orthorhombic Mg-Au-Ga compound Mg2Au2Ga [Immm]
functional: LDA
near-Fermi-level density of states (DOS, window half-width ≈ 0.2 eV): 0.263 states/eV per atom